Formula	Symmetry	Functional	Result
Al2Au2Mg	Pmmn, No. 59	r²SCAN	wavelength of the reflectance dip 420 nm; R at the reflectance dip 54 %
Zn4Rh5V	P4/mmm, No. 123	r²SCAN	G 70.4 GPa; Young's modulus 189 GPa; Poisson ratio 0.35; theoretical density 10.3 g/cc; bulk modulus under hydrostatic loading 204 GPa; elastic anisotropy (universal index) 1.7
cubic perovskite BaGeO3	-	r²SCAN	Ba 5d contribution to N(EF) in states per eV per Ba atom 0.00; Ge 4s contribution to N(EF) in states per eV per Ge atom 0.00; Ge 4p contribution to N(EF) in states per eV per Ge atom 0.00; O 2p contribution to N(EF) in states per eV per O atom 0.011
NbBr2F2	Immm, No. 71	r2SCAN+rVV10	energy above the hull (EAH) 0.0 meV/atom; cohesive energy (E_coh) 4.49 eV atom⁻¹; theoretical density 4.54 g/cc